r2SCAN predicts that a (0001)-oriented surface of W-Sn compound WSn2 (space group P6222) (t_film = 5.0 Å) has a surface energy γ of 1.0 J/m².
MACE-MPA-0 (machine-learned potential) gives a (100)-oriented surface of lanthanum lutetium oxide (LaLuO3) (space group Pnma) (t_film = 6.0 Å) a surface energy γ of 1.1 J/m².
r2SCAN gives Ga2BAs3 (11-20) (space group P3m1) (t_film = 7.7 Å) a surface energy γ of 0.6 J/m².
PBEsol predicts that Ga2In2PAs3 (010) (space group Cm) (t_film = 4.1 Å) has a surface energy γ of 0.5 J/m².
PBE gives β-WB (001) (space group Cmcm) (t_film = 10.9 Å) a surface energy γ of 3.4 J/m².
r2SCAN gives Pb6S5Se (010) (space group C2/m) (t_film = 18.9 Å) (remark: doubtful: it includes the strain energy of another functional's geometry) a surface energy γ of 0.5 J/m².
r2SCAN predicts that a (010)-oriented surface of Cu-Al compound CuAl3 (space group C2/m) (t_film = 4.2 Å) (remark: doubtful: it includes the strain energy of another functional's geometry) has a surface energy γ of 1.2 J/m².
rSCAN predicts that a (001)-oriented surface of tungsten molybdenum silicide (W2MoSi6) (space group C222) (t_film = 13.3 Å) (remark: doubtful: it includes the strain energy of another functional's geometry) has a surface energy γ of 2.1 J/m².
PBE predicts that the (100) surface of TaMnSi4 (space group C2/m) (3.9 Å film) has a surface energy γ of 1.8 J/m².
PBEsol predicts that the (0001) surface of LiHg3 (space group P63/mmc) (7.2 Å film) has a surface energy γ of 0.5 J/m².
RPBE predicts that a (100)-oriented surface of indium gallium arsenide (InGa2As3) (space group I-4m2) (t_film = 10.4 Å) (remark: doubtful: it includes the strain energy of another functional's geometry) has a surface energy γ of 0.4 J/m².
PBEsol predicts that NbTi3CN3 (010) (space group Cm) (t_film = 4.5 Å) has a surface energy γ of 3.2 J/m².